Computed values

We ran HSE06 hybrid DFT on a neutral Te vacancy (next to 3 Zn) in a sheet of SnZnTe2 (36-atom cell, from the pure elements) (remark: doubtful: it includes the strain energy of another functional's geometry) and found that its formation energy is 2.61 eV. When a Zn substitutional on Cu in Al₈Cu₃Ru (Pm3̄m) (sublattice concentration 1/6) is calculated with DFT (PBEsol), the substitution energy is 0.45 eV.